When monoclinic Cs2Mg2KTlTe4 in No. 8 is calculated with revPBE0, the calculated band gap is 3.11 eV. We ran M05 on monoclinic TlInCl6 in No. 5 and found that its calculated band gap is 4.87 eV. When orthorhombic HgMgSe2 in No. 36 is calculated with hybrid DFT (HSE06), the calculated band gap is 1.57 eV. When tetragonal RhNi2Cu2Al5 in No. 99 is calculated with HSE12s, the calculated band gap is 0.00 eV. When Fr2HfF6 in P-3m1 is calculated with hybrid DFT (HSE06), the calculated band gap is 8.87 eV. We ran BEEF-vdW on tetragonal Y4AuZn in No. 123 (biaxially strained by +2.4% in the (001) plane, cell otherwise fixed) and found that its calculated band gap is 0.00 eV. We ran r²SCAN0 on triclinic Ba4SnGe3O12 in No. 1 (+1% biaxial strain parallel to (001)) and found that its calculated band gap is 5.74 eV. We ran r²SCAN-L on infinite-layer CaCuO2 and found that its calculated band gap is 0.00 eV. In the lab, it shows a band gap of 1.5 eV. We ran hybrid DFT (HSE06) on tetragonal Mg2SnGeP4 in No. 82 and found that its calculated band gap is 2.29 eV. We ran DFT (r2SCAN) on Ag2ZnSiSSe3 in Cm (-1.2% biaxial strain in the (001) plane) and found that its calculated band gap is 1.36 eV. We ran GW (G₀W₀@LDA) on GaSH in P1 and found that its calculated band gap is 3.41 eV. When tetragonal NbNi2Si2 in No. 139 is calculated with r²SCAN+SOC, the calculated band gap is 0.00 eV. We ran r²SCAN+rVV10 on PtP2O2 in R-3m and found that its calculated band gap is 0.00 eV. We ran vdW-DF3-opt2 on orthorhombic Ti8SiGeC4S2 in No. 44 (pressurized to 8 GPa) and found that its calculated band gap is 0.00 eV. When PbSn2Mg2Te5 in I4mm (+3% uniaxial strain along [110], other dimensions held) is calculated with DFT (LDA), the calculated band gap is 0.34 eV. We ran hybrid DFT (HSE06) on orthorhombic Ba4YSbS8 in No. 65 and found that its calculated band gap is 1.27 eV.